DFT results

RhNi2Co3 [P4/mmm]; MACE-MPA-0 (machine-learned potential) (remark: without LO-TO splitting); highest phonon wavenumber at q = 0 (without LO–TO splitting): 241 cm-1